First-principles data

DFT-PBEsol predicts that Pt-site Au in tetragonal Pt2Si (1 in 16) has an energy of substitution of 1.34 eV.

DFT-PBE predicts that Mo substituting for Cr in NbCrN in P4/nmm (1 in 8) has an energy of substitution of 0.06 eV.

DFT-PBEsol gives Ge substituting for As (next to 1 Al and 3 Ga) in CuPt-ordered GaAlAs2 in R3m (1 in 14) an energy of substitution of 1.43 eV.

PET-MAD-S 1.6 (machine-learned potential) gives Na-site Cd in Na-Ga compound NaGa4 in I4/mmm, #139 (1 in 5) an energy of substitution of 1.50 eV.